With revTPSS, we obtain for AlNbCSi (space group R3m) an electronic DOS in a window of about ±0.2 eV centered on the Fermi energy of 0.279 states/eV per atom and a mean carrier speed at the Fermi energy of 5.885 10⁵ m/s.
With MACE-MPA-0+D3(BJ) (machine-learned potential), we obtain for Na3GaO3 (space group C2/m) a mean atomic volume of 13.5 A^3/atom.